First-principles data

Gallium incorporated on the aluminum sublattice (Ga<sub>Al</sub>) in alpha-Al<sub>2</sub>O<sub>3</sub> (charge +1, spin 1/2, about C1 symmetry, nucleus: Al with 6 O at 1.83 to 2.03 Å, 2.03 Å from the atom with the most spin) was studied in PBEsol on HSE06 geometries, where its quadrupole coupling eQVzz/h of ²⁷Al equals 3.32 MHz and its net spin on the atom (in its Voronoi cell) equals -0.003 electrons.
Within r²SCAN on HSE06 geometries, antisite nitrogen on the aluminum sublattice (N<sub>Al</sub>) in wurtzite AlN [P6<sub>3</sub>mc] (charge -3, spin 1/2, about C1 symmetry, nucleus: Al with 4 N at 1.81 to 1.90 Å, 2.33 Å from the atom with the most spin) is found to have a quadrupole coupling eQVzz/h of ²⁷Al of -7.23 MHz and a net spin on the atom (in its Voronoi cell) of 0.006 electrons.